Simulation summary

[r2SCAN] Sc7Ru2Te2 [Imm2], (011) surface: surface energy = 0.83 J m⁻²
[r2SCAN] ZnCa2As2 [Cmc21], (0 2 1) facet (remark: may be polar): surface energy = 0.84 J m⁻²